an O vacancy with 2 La in place of Hf and Zr beside it near the interface of orthorhombic Hf0.5Zr0.5O2(100) on amorphous Al2O3 (0.0 angstroms inside the Al2O3 (amorphous) from interface 1) was studied in hybrid DFT (HSE06) (remark: one site in one model; this method missed its lab check), where its isotropic La-139 hyperfine coupling of the atom with the most spin (charge state -1) equals 286.4 MHz.